Compound  Symmetry  System  Functional  Remark  Result
BaSr2NiO4  C2/c, monoclinic  under 5 GPa  rigid-ion Morse (force field)  -  mean atomic volume 16.0 Å³ per atom
HfTiSi  P-62m, hexagonal  -  PET-OMat-S (machine-learned potential)  without LO-TO splitting  ω_max(Γ) 433 cm-1
YCu4Ga2  I4/mmm, tetragonal  -  PET-OMat-S (machine-learned potential)  -  c44 34.56 GPa; Poisson's ratio (Hill) 0.318; longitudinal sound velocity vl (polycrystalline) 4.547 km/s; S-wave velocity of the polycrystalline material 2.351 km/s; Debye characteristic temperature from elastic data 317.5 K
Hf2Zr3NbN6  P-62m  -  DFT (PBEsol)  -  ΔHf -1.77 eV/atom
LiSc2BiO6  R3, rhombohedral  -  DFT (PBEsol)  -  G_VRH 56.27 GPa; polycrystalline Young's modulus (Hill) 144.7 GPa; c11 206.3 GPa; c12 93.73 GPa; c13 63.16 GPa; c33 169.4 GPa
Cs2PbI2At2  I4/mmm  at 1.5 GPa  r2SCAN meta-GGA  without LO-TO splitting  ω_max(Γ) 113 cm-1
Al4P3Sb  R3m  -  r2SCAN meta-GGA  -  computed band gap 0.39 eV
BaNbAuAs2  I-4m2, tetragonal  -  DFT (PBEsol)  -  c33 80.78 GPa; c44 19.32 GPa; isotropically averaged Drude plasma energy 2.328 eV; bare in-plane plasma frequency ωp,ab 2.435 eV; bare c-axis plasma frequency ωp,c 2.096 eV; directionally averaged resistivity–mean free path product 23.44 10⁻¹⁶ Ω m²